Calculated properties

Formula, System, Theory, Remark, Result
"m-ZrO₂ (011) slab in vacuum (P21/c, 8 cation layers)", "double-sided NH₃ adsorption, 3 per side per 38 Å² cell", PBEsol on r²SCAN+rVV10 geometries, not checked against measurements, "surface energy (mean of both faces, relative to the crystal and free NH3 at 0 K) 0.2 J/m2; ΔE vs. bulk m-phase (P21/c) and free NH₃ at 0 K 73.4 meV per cation; integral adsorption energy per NH₃, starting from the uncovered film (negative for exothermic uptake) -0.980 eV"
a free-standing (111) film of 5 cation layers cut from cubic (Fm-3m) HfO2, "at +1.5% biaxial strain, bare, held to its symmetry", PBEsol on r²SCAN+rVV10 geometries, not checked against measurements; keeps its phase only while its symmetry is held, "surface energy (mean of both faces, relative to the equally strained crystal) 1.2 J/m2; ΔE vs. unstrained bulk m-phase (P21/c) 550.2 meV per cation; absolute vacuum-level difference between the two surfaces 0.00 eV"
"m-Hf₀.₅Zr₀.₅O₂ (111) slab in vacuum (P21/c, 5 cation layers)", "alternating Hf/Zr atomic layers, clean surfaces", r²SCAN on r²SCAN+rVV10 geometries, not checked against measurements, surface energy (mean of both faces) 1.4 J/m2; relative energy ΔE referenced to monoclinic P21/c bulk 431.2 meV per cation; absolute vacuum-level difference between the two surfaces 0.01 eV